Simulation summary

AgAlSnTe4 (I-4) by DFT-PBEsol → hole conductivity effective mass (directional harmonic mean) 0.179 m₀, G_Hill 15.02 GPa, E_VRH 38.30 GPa, C11 40.09 GPa, C12 18.44 GPa
CuHf2As3 (copper hafnium arsenide) (P-4m2) by N12 → density of states N(E) averaged over approximately EF ± 0.2 eV 0.367 states/eV per atom
Al2 As1 B2 P3 (Pm) by DFT-PBEsol (remark: without LO-TO splitting) → ω_max(Γ) 698 1/cm
Hf2RuN3 (hafnium ruthenium nitride) (Immm) by DFT-PBEsol → bulk modulus B0 290 GPa
Mo3 S3 Se1 Te2 (Cm) by TASK (remark: doubtful) → electron band mass 0.81 m₀
Sc3CuAl3Ge2 (P-62m) by PET-OMAD-S (machine-learned potential) → C44 72.19 GPa, ν (Hill average) 0.269, aggregate compressional wave velocity VP 5.912 km s⁻¹, isotropic aggregate VS 3.322 km s⁻¹, elastic-constant Debye temperature TD 429.1 K
V3Cu intermetallic (Cmmm) by DFT-HSE06 → formation energy per atom 0.01 eV atom⁻¹
monoclinic wolframite ScNbO4 by CHGNet 0.3.0 (machine-learned potential) → V/N 12.1 Å³/atom
ZrMo3N2 (zirconium molybdenum nitride) (Amm2) by DFT-r2SCAN → density of states N(E) averaged over approximately EF ± 0.2 eV 0.591 states/eV per atom
Al1 H6 K1 Li1 Na1 (F-43m) by DFT-PBEsol → isotropic aggregate VS 4.263 km s⁻¹, elastic-constant Debye temperature TD 636.0 K
HfPd3Zn2 intermetallic (P4/mmm), in the NbPd3Zn2 lattice by DFT-PBEsol → (ρλ)_c 11.92 10⁻¹⁶ Ω m²
Ba3ZnO4 (barium zinc oxide) (Cmmm) by DFT-r2SCAN → electron band mass 0.38 m₀
Ag3 Cs2 Na1 Rb2 S4 (Fmm2) by DFT-r2SCAN → electron band mass 0.26 m₀
CsBeCl3 (cesium beryllium chloride) (C2/m) by AM05 → electron band mass 0.41 m₀
Rh2AgIn3 (P4/mmm) by DFT-r2SCAN → basal-plane ρe-ph at room temperature 17.60 μΩ cm, phonon-limited resistivity along the c axis at room temperature 13.76 μΩ cm, electron-phonon coupling constant λ 0.371, electronic MFP λe (T = 300 K) 10.47 nm
Ca2SnTe3 (calcium tin telluride) (Immm) by DFT-PBEsol → calculated VBM–CBM gap 1.14 eV